Calculated properties

Formula; Symmetry; Method; Result
SiBr₄; I4̄3m; TASK; electron effective mass m* 1.97 m0
HfZr₃Ti₃Al; P3m1; PBEsol; average DOS within approximately ±0.4 eV of the Fermi level 1.063 states/eV per atom